DFT results

the aqueous cleavage of the Si-N bond of SiF3-N(SiH3)2 (a cluster model of silicon nitride) by F⁻, 6 further explicit waters, etchant at 1 mol/L, associative path / r2SCAN-D4/SMD//B3LYP-D4 (remark: this method missed its lab check) / G(TS4) − G(separated reactants) for Si-N cleavage at 25 °C -35.4 kJ mol⁻¹ / ΔG<sub>PC</sub> relative to isolated reactants (T = 25 °C) -64.1 kJ mol⁻¹
breaking of the Si–N bond of SiF<sub>2</sub>-NH by a water molecule with the aid of H<sub>3</sub>PO<sub>4</sub> in aqueous medium (silicon nitride modeled as the ring cluster SiF<sub>2</sub>NH(SiH<sub>2</sub>NH)<sub>2</sub>), extra explicit waters: 3, etchant: 1 M, mechanism: associative / ωB97M-V/SMD//B3LYP-D4 (remark: this method missed its lab check) / ΔG(TS4) vs. separated reactants (2 H transfers, 25 °C) 20.6 kJ mol⁻¹ / ΔG for forming the fourth intermediate, an adduct, from the isolated reactants at 25 °C -40.4 kJ mol⁻¹ / Gibbs energy of the fifth transition state relative to the separated reactants (Si-O breaks and 3 H transfers, 25 °C) 35.7 kJ/mol / ΔG of the fifth intermediate (adduct) vs. separated reactants at 25 °C 19.9 kJ mol⁻¹ / Gibbs energy of the sixth transition state relative to the separated reactants, H transfer, 25 °C 24.4 kJ mol⁻¹ / G(Int6, adduct) − G(separated reactants) at 25 °C 9.9 kJ mol⁻¹
aqueous-phase rupture of the Ta–O linkage in TaO(OH)<sub>2</sub>-OTaO(OH)<sub>2</sub>, a cluster mimicking Ta<sub>2</sub>O<sub>5</sub>, by a pair of HF molecules, reactants plus 3 explicit H2O, preformed etchant complex conc. 1 M, incoming group attaches to the metal first / LC-ωPBE-D3(BJ)/SMD//B3LYP-D4 (remark: this method missed its lab check; no saddle was found, so a constrained structure stands in for it; includes the metal's uptake of water; the metal may hold too few waters; forms with a further bridge, which can be much lower, were left out) / G(TS4) − G(separated reactants) for Ta-O cleavage at 25 °C -104.4 kJ mol⁻¹